First-principles data

one He atom on free-standing graphene with a trivacancy by r²SCAN+rVV10 (remark: r2SCAN+rVV10 missed its lab check on the few such cases measured; assumes that the spin changes freely) → through-plane migration barrier (physisorbed state → TS) 1.38 eV